First-principles data

MgSnAsP (I2_12_12_1)
functional: HSE06
magnetic moment: 0.0 μ_B/atom

Ta2V2C3 (C2/m), (101) surface
functional: r2SCAN
work function φ: 3.6 eV